Calculated properties

SrRh2B2 (Fddd), Sr-site Ta, site fraction 1/8; v2-sregTM; density of states within about 0.4 eV of the Fermi level 0.363 states/eV per atom
Ga2Al3 (R-3m), neutral Al interstitial, supercell of 65 atoms; PBEsol; density of states within about 0.4 eV of the Fermi level 0.367 states/eV per atom
A15 V3Ir (Pm-3n), Pt substituting for Ir, 1 in 8; optB86b-vdW; density of states within about 0.4 eV of the Fermi level 0.894 states/eV per atom
RhCo7 (P-6m2), Co-site Ir (site 1 of 3), site fraction 1/21; PBEsol; density of states within about 0.4 eV of the Fermi level 1.193 states/eV per atom; spin polarisation near the Fermi level -15.79 %; net spin moment of the cell 34.27 μB; largest spin moment on one atom 1.728 μB
Hf3Cu6Ga5 (C2/m), neutral vacancy on the Ga sublattice (5-fold site), supercell of 28 atoms; HSE12; density of states within about 0.4 eV of the Fermi level 0.311 states/eV per atom
Sr4Ni2AgAuAl8 (Cm); HSE06; density of states within about 0.4 eV of the Fermi level 0.362 states/eV per atom
Ti3MoRuCo (P4mm), neutral Co-on-Ru antisite defect, supercell of 24 atoms; r²SCAN; density of states within about 0.4 eV of the Fermi level 0.765 states/eV per atom
CrV2WN4 (P-6m2), N-site S (next to 3 V and 3 W), site fraction 1/16; rMS-RPBEl; density of states within about 0.4 eV of the Fermi level 0.539 states/eV per atom
ScMnRh2 (Fm-3m); r²SCAN; density of states within about 0.4 eV of the Fermi level 0.413 states/eV per atom; spin polarisation near the Fermi level 21.37 %; largest spin moment on one atom 4.037 μB
ZrTa2AlC2 (P63/mmc); HSE06; density of states within about 0.4 eV of the Fermi level 0.235 states/eV per atom
Ta2MoS5Se, neutral vacancy on the Ta sublattice in a sheet, supercell of 36 atoms; r²SCAN (remark: doubtful: the average over energy may be far from the value at the Fermi level itself, and can even change the other way); density of states within about 0.4 eV of the Fermi level 0.421 states/eV per atom
MgZr4InC2 (P-6m2); r²SCAN; density of states within about 0.4 eV of the Fermi level 0.512 states/eV per atom